Computed values

compound, system, functional, remark, shift of the vacuum level from the unmodified surface (against the potential deep in the slab) [eV]
"AlN(10-10), with one NH2 on each top Al and one H on each top N, after adsorbing 6.5 HCl per nm²", surface area of 0.93 nm² per cell, RPBE//r2SCAN+rVV10, -, 0.60
α-cristobalite SiO₂(101) slab with 4.9 HF nm⁻² adsorbed on its F-covered face (initially 4.9 F nm⁻²), surface area of 1.63 nm² per cell, r2SCAN+rVV10, "a rebuilt layer, which a real surface needn't reach", -0.43
initially clean α-Al₂O₃(0001) slab in which 5.1 oxygen atoms per nm² have each been exchanged for 2 F, surface area of 1.37 nm² per cell, rev-vdW-DF2//r2SCAN+rVV10, -, 1.64
"F-substituted β-Si₃N₄(0001) (6.0 F/nm² and 6.0 NH/nm² before substitution, 2.0 N/nm² removed, 3 F added per N removed)", surface area of 1.50 nm² per cell, r2SCAN+rVV10, "a rebuilt layer, which a real surface needn't reach", 0.56
"initially bare bixbyite Y2O3(111), after adsorbing 0.5 HF per nm²", 1.94 nm² cell, RPBE//r2SCAN+rVV10, -, -0.13
"HF-adsorbed InP(110) (surface density 0.7 HF nm⁻², no preadsorbed species)", surface area of 1.47 nm² per cell, r2SCAN+rVV10, this method missed its lab check on level shifts, 0.26
"hydroxylated monoclinic HfO2(001), with 7.6 bridging OH per nm², after replacing 7.6 OH per nm² by Cl", 1.05 nm² cell, r2SCAN+rVV10, -, 0.90
"Cl adsorbed on clean Si(100)-p(2×2) with tilted dimers, 1.7 atoms/nm²", surface area of 1.18 nm² per cell, rev-vdW-DF2//r2SCAN+rVV10, r2SCAN+rVV10 missed its lab check on level shifts, 0.26
"Si₀.₅Ge₀.₅(100)-(2×1) with one H on each dimer atom, after exchanging 3.3 H per nm² for Br", surface area of 1.23 nm² per cell, HSE06//r2SCAN+rVV10, one random arrangement of the alloy; r2SCAN+rVV10 missed its lab check on level shifts, 0.64
"HBr-treated TiO₂ anatase (101) (bare before treatment, 7.8 HBr/nm² adsorbed)", surface area of 1.16 nm² per cell, rev-vdW-DF2//r2SCAN+rVV10, "a rebuilt layer, which a real surface needn't reach", 0.80
"hydroxyl-covered β-Ga₂O₃(010) (terminal OH: 5.8/nm², bridging OH: 5.8/nm²) after an uptake of 2.9 HCl/nm²", surface area of 1.37 nm² per cell, r2SCAN+rVV10, -, 0.42
surface obtained by adsorbing 0.9 HCl per nm² on bare a-InGaZnO₄, surface area of 1.16 nm² per cell, HSE06//r2SCAN+rVV10, one patch of a glass that a learned potential made, -0.10